Simulation summary

compound & system & method & remark & area-normalised count of contacts from film nitrogen to electrode platinum [per nm²] & minimum distance between N in the film and Pt in the electrode [angstrom] & average N(film)–Pt(electrode) contact distance [angstrom] & area-normalised count of contacts from film aluminum to electrode platinum [per nm²] & minimum distance between Al in the film and Pt in the electrode [angstrom] & average Al(film)–Pt(electrode) contact distance [angstrom] \\
\hline
wurtzite AlN(0001) film sandwiched between two Pt(111) electrodes under short-circuit boundary conditions & 8 cation planes thick, fcc Pt strained to fit the film, single domain, with 1/3 F added for each outermost cation at its top interface, polarized toward the top interface, at the interface that the polarization points toward & r2SCAN+rVV10 & not checked against measurements; an electrode reconstructed; the film reconstructed here & 4.0 & 2.06 & 2.06 & 16.0 & 2.49 & 2.66 \\